Calculated properties

DFT (PBEsol) predicts that Sc4AuCu2Zn [R-3m] has an elastic modulus C33 of 168.9 GPa, an elastic modulus C44 of 36.77 GPa, an isotropic Poisson ratio (VRH) of 0.318, a polycrystalline longitudinal sound velocity of 4.769 km s⁻¹, a polycrystalline transverse sound velocity of 2.466 km s⁻¹ and a Debye temperature (elastic) of 316.3 K.